crystal; space group; method; result
Mg4OF6; P63mc, hexagonal; r2SCAN+rVV10; "density 3.42 g/cm³; energy above competing phases 189 meV/atom; cohesive energy 4.93 eV/atom"
CdSbO3; R3, rhombohedral; r2SCAN+D4; "density 7.00 g/cm³; energy above competing phases 122 meV/atom"
UPtGe; P63mc; r²SCAN; formation energy -0.9 eV/atom
BaAg2O4; Cmmm, orthorhombic; HSE06; theoretical least direct gap 2.63 eV
CsGaGe2Te6; P1, triclinic; HSEsol; "theoretical least direct gap 1.82 eV; density 5.29 g/cm³; energy above competing phases -7 meV/atom"
Sr2Ca3B3N6; Fmmm, orthorhombic; r2SCAN+rVV10; formation energy -1.3 eV/atom
SrV2O4; C2/m, monoclinic; PBE; net magnetic moment 0.0 μB/atom
KSrTe4; P4/nbm, tetragonal; r²SCAN; volume 37 Å³/atom